{"formula": "MoRh6Pd", "sg": "P4/mmm", "xc": "DFT-r2SCAN", "hyperbolic bandwidth [eV]": 0.00, "interband ε_2 averaged over 800–2500 nm": 89}